1. OH-terminated amorphous SiO2 (4.1 OH nm⁻²), reaction O-H* + Ru(EtCp)(NC4H4) → O-Ru(EtCp)* + pyrrole (Ru(EtCp)(NC4H4) = (ethylcyclopentadienyl)(pyrrolyl)ruthenium) at a full inhibitor layer of bis(dimethylamino)dimethylsilane (bound by SiMe2(NMe2)2 + H* → SiC4H12N* + C2H7N; 2.1 per nm²), less one molecule per cell,, 1.45 nm² surface unit cell, gas-phase pressure of 10 Pa: transition-state theory on rev-vdW-DF2//r²SCAN+rVV10 (remark: not checked against measurements; one patch of a glass that a learned potential made; the reference layer relaxed to a lower form; the slab has a lower form; with estimated vibrations) Arrhenius activation energy of the gaseous product's desorption step, 250 °C 0.93 eV, log10[k_des(product) (s⁻¹)] at 250 °C 8.7
2. TiN(111), with a full layer of O in the places of the next N, and H on one O in three, F atom (bonded to Ti of the surface; accepting an H bond from O) of reacted ClF3 (split into Cl (on Ti), 2 × F (on Ti) and HF (with H from the slab, with no bond to the surface)), coverage 1.08 per nm²: RPBE ΔSCF on r²SCAN+rVV10 geometries (remark: not checked against measurements; an idealized termination; other products may be lower) F 1s binding energy shift relative to the average over inequivalent F atoms bonded to Cl in gas-phase ClF3, with the adsorbate-free surface's work function added -5.21 eV
3. one Mg atom on free-standing pristine monolayer 1T-PtSe2: rev-vdW-DF2 on r²SCAN+rVV10 geometries (remark: not checked against measurements; may not be converged) activation energy for penetration of the sheet from its lowest-energy site 1.87 eV
4. H-covered Ge(110) surface, apart from the reacting sites, reaction CH3* + H* → CH4(g) (recombinative desorption) at two bonded surface atoms (Ge-CH3 and Sn-H), 1.36 nm² slab cell: transition-state theory on r²SCAN+rVV10 (remark: this method missed its lab check on barriers; a higher saddle may lie on the way; the surface rearranged as it relaxed) log₁₀ of the first-order rate constant for barrier crossing at 300 °C, in s⁻¹ -4.8, log₁₀ of the first-order rate constant for barrier crossing at 400 °C, in s⁻¹ -2.1, log₁₀ of the first-order rate constant for barrier crossing at 500 °C, in s⁻¹ 0.0
5. ferroelectric orthorhombic (Pca2_1) ZrO2 with 1.56% uncompensated oxygen vacancies (per O site), zero stress, Zr32O63 supercell, homogeneous polarization switching via the tetragonal phase: LDA (remark: the same calculation in r2SCAN+rVV10 missed its lab check; real films switch at far lower fields) intrinsic E_c from the steepest slope of the path (forward) 11.0 MV/cm, ideal coercive field from the steepest point of the switching energy profile, backward 11.0 MV/cm
6. CH3NCH adsorbed on the Ir(111) surface: rev-vdW-DF2 minimum adsorbate–surface C–Ir distance 1.99 Å, minimum adsorbate–surface N–Ir distance 2.05 Å, carbon–hydrogen bond length in the adsorbate 1.10 Å, longest carbon-nitrogen bond length in the adsorbate 1.45 Å
7. (Ca, Ge)-codoped w-GaN with Ca on 16.7% and Ge on 16.7% of cation sites, zero stress, one Ga32Ca8Ge8N48 SQS supercell, coherent switching path through the planar layered-hexagonal structure: r²SCAN+rVV10 (remark: this method missed its lab check; real films switch at far lower fields) intrinsic E_c from the steepest slope of the path (forward) 38.6 MV/cm, ideal coercive field from the steepest point of the switching energy profile, backward 39.8 MV/cm
8. adsorbate-free Si(001)-(2×1) strained biaxially by −3.0% in the surface plane, reaction As (adatom) + Si (top layer) → As (top layer) + Si (adatom) (incorporation of an adatom), 2.22 nm² slab cell: RPBE//r²SCAN+rVV10 (remark: not checked against measurements) incorporation energy ΔE (exothermic negative) -0.39 eV
9. CF2C(O)CHC(CF3)O adsorbed on the Al-terminated θ-CuAl2(001) surface: rev-vdW-DF2 minimum adsorbate–surface O–Al distance 1.85 Å, minimum adsorbate–surface C–Al distance 2.10 Å, longest oxygen-carbon bond length in the adsorbate 1.51 Å, longest C–C bond in the adsorbed species 1.51 Å, longest carbon-fluorine bond length in the adsorbate 1.39 Å
10. Ta (Im-3m), step along [1-11] on the (110) surface, unreconstructed, one layer high, from the vicinal (6 5 -1) surface with terraces 14.7 Å wide, for the Ta atom with 12 neighbours within 3.41 Å: PBEsol outward relaxation perpendicular to the vicinal surface relative to the bulk-terminated position 0.06 Å, average change from bulk in the lengths of bonds to neighboring atoms 0.0 %, centroid of the occupied d-projected DOS with respect to E_F -1.64 eV
11. Sc2Ir5SiB2 (#127), cell and coordinates from the r²SCAN meta-GGA: HSE06 ρλ along the a axis at constant λ 69.9 ×10⁻¹⁶ Ω m², ρλ along the c axis at constant λ 10.0 ×10⁻¹⁶ Ω m², constant-mean-free-path ρλ (harmonic mean over the three principal axes) 23.4 ×10⁻¹⁶ Ω m²
12. an interstitial O2 molecule in amorphous In-Zn oxide (In:Zn = 5:1): HSE06 (remark: a learned potential made the glass; not checked against measurements, and a related check on crystals missed) standard deviation of the (0/-2) charge transition level across sites adjacent to voids 0.19 eV, standard deviation of the (0/-1) charge transition level across sites adjacent to voids 0.26 eV, standard deviation of the (-1/-2) charge transition level across sites adjacent to voids 0.27 eV
13. gaseous ZrF: PBE0-D3(BJ) (remark: a ground state's spin is unsure) distance from the central Zr to the ligand F atom 1.853 Å, IAO charge on the central Zr 0.42 e, net atomic charge of the central zirconium atom by Bader partitioning 0.70 e
14. amorphous InGaO_x (In/Ga = 1/1), O atom (bonded to 1 In and 3 Ga; 2.67 Å from the defect) at interstitial H (charge +1; as a hydroxyl; nearest metals Ga at 2.4 Å, Ga at 2.5 Å, In at 2.5 Å, In at 2.6 Å and Ga at 3.1 Å): r2SCAN (remark: such values missed their lab check; a learned potential made the glass) ¹⁷O quadrupolar coupling constant C_Q 2.31 MHz, η (EFG) 0.59
15. reaction Al(Me-amd)(C2H5)* → Al(Me-amd)* + C2H5* on Al-terminated RuAl(100), Me-amd: N,N'-dimethylacetamidinate: rev-vdW-DF2 (remark: this method missed its lab check) intrinsic activation energy of the surface step, from the adsorbed reactant 1.12 eV
16. the gas-phase dissociation IrBr3 → IrBr2 + Br: r²SCAN-D4//ωB97X-D3(BJ) (remark: not checked against measurements) BDE(0 K) 2.33 eV
17. gas-phase ion-pair formation e⁻ + Pt(MeCp)Me2 → PtMe2⁺ + MeCp⁻ + e⁻: r²SCAN-D4//ωB97X-D3(BJ) (remark: not checked against measurements) thermodynamic threshold energy at 0 K 9.07 eV
18. gas-phase reaction P(OSiMe3)3 → P(OSiMe3)2 + OSiMe3: a collision-limit estimate on ωB97M(2)//PBE0-D3(BJ) (remark: not checked against measurements) log10 of the upper limit to the high-pressure-limit rate constant (s⁻¹) at 200 °C -29.8, log10 of the upper limit to the high-pressure-limit rate constant (s⁻¹) at 300 °C -20.9, log10 of the upper limit to the high-pressure-limit rate constant (s⁻¹) at 400 °C -14.6
19. clean NiSi(010) surface (indexed in Pnma with b as the shortest axis), surface Si atom (bonded to 4 Ni and Si, and to Al of the adsorbate; 0.1 Å above the adsorbate-free surface's top heavy atom; one of 2 alike) beside reacted AlHMe2 (split into CH4Al (on Ni and Si) and CH3 (on Si)), adsorption density 0.89 nm⁻²: r²SCAN+rVV10 (remark: the thin slab distorts; the surface is metastable, as it has a lower form; other products may be lower) smallest bond length d(Si–Ni) 2.27 Å, maximum Si–Ni bond length 2.44 Å, silicon–silicon bond length 2.51 Å, interatomic distance of the Si-Al bond (substrate to adsorbate) 2.54 Å
20. melt-quenched amorphous InGaZnO4 (quench rate 3 K/ps), Ga atom (with a share of the trapped electrons; neighbours O at 1.85, 1.88 and 1.96 Å; nearest metal In at 2.64 Å; 2.63 Å from the defect) at interstitial H (charge -1; as a hydroxyl; nearest metals Ga at 2.4 Å, Zn at 2.6 Å, Ga at 2.6 Å, In at 2.7 Å and In at 2.9 Å): LAK ΔSCF on r²SCAN geometries (remark: not checked against measurements; a learned potential made the glass; metals trap two of the electrons, and in HSE06 such forms are almost never as stable as charge +1; includes a lasting rearrangement of the glass; without the cell's charged background, about 0.2 eV higher per unit of positive charge) XPS chemical shift ΔE_b of the Ga 2p level relative to its mean in the defect-free film -0.47 eV
21. CH3C(CH)NCCH2* → CH3CCH* + CH2CN* on Si-terminated CoSi2(111): RPBE//rev-vdW-DF2 intrinsic activation energy of the surface step, from the adsorbed reactant 1.23 eV
22. benzotriazole adsorbed on Si(100)-(2×1), with one H on each dimer atom, intact molecule, surface coverage 0.85 nm^-2: RPBE-D3//r²SCAN+rVV10 (remark: not checked against measurements) adsorption energy, negative when adsorption is favourable -0.40 eV
23. bimolecular gas-phase insertion step SiH2 + IrCl(CO)3 → Ir(SiH2Cl)(CO)3: CCSD(T)//ωB97X-D3(BJ) (remark: the same calculation in ωB97M-V missed its lab check on transition metals' reaction enthalpies) ΔH_rxn at 298 K -278.3 kJ/mol
24. dissociative electron ionisation of an isolated ZrH2Cl2 molecule giving neutral ZrHCl2, H⁺ and 2 outgoing electrons: B2GP-PLYP-D3(BJ)//ωB97X-D3(BJ) (remark: not checked against measurements) thermodynamic threshold energy at 0 K 16.50 eV
25. clean MgO(100) surface with an adsorbed Ta_6 cluster, most stable cluster geometry obtained, surface reaction not included: PBEsol (remark: the same calculation in r2SCAN+rVV10 missed its lab check) binding energy per atom relative to isolated adatoms (positive = bound) 3.99 eV, excess energy per atom relative to the bulk metal 2.73 eV, average binding energy per atom of the supported cluster, free-atom reference (positive = bound) 6.20 eV, E_4 + E_2 − E_N (adsorbed clusters, N the total number of atoms) 5.39 eV, E_3 + E_3 − E_N (adsorbed clusters, N the total number of atoms) 7.52 eV
26. the gas-phase reaction NbHF4 → NbF3 + HF: transition-state theory on ωB97M(2)//PBE0-D3(BJ) (remark: not checked against measurements; the products need a change of spin) log10(k∞/s⁻¹) at 200 °C -11.1, log10(k∞/s⁻¹) at 300 °C -6.7, log10(k∞/s⁻¹) at 400 °C -3.7
27. unsupported (001) nanosheet comprising 6 cationic layers of orthorhombic Pca21-ZrO2, polar axis: c, supercell: 1×2, negative-to-positive face transfer: 1 O²⁻ per 53 Å²: HSE06 on r²SCAN+rVV10 geometries (remark: not checked against measurements) surface energy σ (mean of both faces) 1.75 J m⁻², energy with respect to the bulk monoclinic (P21/c) phase 547.9 meV per cation, bulk energy difference ΔE, parent phase minus monoclinic (P21/c) phase 62.7 meV per cation, vacuum-level shift on going from the negatively to the positively polarised face -0.58 eV
28. initially bare Si0.5Ge0.5(100), with buckled dimers (p(2×2)), after adsorbing 6.5 HCl per nm², lateral cell area of 1.23 nm²: r²SCAN+rVV10 (remark: a rebuilt layer, which a real surface needn't reach; from a provisional projection; one random arrangement of the alloy) average ICOHP of intact back bonds to Ge and Si before modification, for surface Si that bonds to 1 added H -5.41 eV, mean ICOHP of the retained back-bonds between surface Si bound to 1 newly introduced H and its Ge and Si neighbours, following modification -5.50 eV
29. GeCl(OH)3⁻(g) → Ge(OH)3⁻(g) + Cl(g): ωB97M-V//ωB97X-D3(BJ) (remark: not checked against measurements) dissociation energy at 0 K 2.43 eV
30. the gas-phase dissociative ionization e⁻ + CHBr → CH + Br⁺ + 2 e⁻: CCSD(T)//ωB97X-D3(BJ) (remark: a ground state's spin is unsure; spin-contaminated) thermodynamic threshold energy at 0 K 14.94 eV
31. β-Ga2O3 (#12), Sb-for-Ga substitution (SbGa), q = +2 defects on Ga(oct) sites at 1E20/cm³, excl. free-carrier scattering, directional avg.: HSE06 (partly with r²SCAN force constants) + T-matrix and Boltzmann transport (remark: the same calculation in r2SCAN missed its lab check on dopants that give free carriers; the defect's scattering is probably a little low) κ_lat at 300 K with boundary scattering (L = 20 nm) 5.22 W/m-K, κ_lat at 300 K with boundary scattering (L = 100 nm) 8.24 W/m-K, κ_lat at 300 K with boundary scattering (L = 1000 nm) 12.3 W/m-K
32. reactant complex (RC) of the oxidative addition PtCl2(CO)(g) + SiH2Cl2(g) → PtH(SiHCl2)Cl2(CO)(g), singlet spin state: ωB97M-V//ωB97X-D3(BJ) (remark: not checked against measurements) enthalpy minus the summed enthalpies of the isolated reactants, all at 298 K -90.8 kJ/mol